Simulation summary

With ωB97X-D3(BJ), we obtain for the gas-phase oxidative insertion of Ir(Me-amd)(CO)2 into CH4 to form IrH(Me-amd)(CH3)(CO)2 (Me-amd: N,N'-dimethylacetamidinate) a Hirshfeld partial charge on Ir in the reaction product of 0.19 e.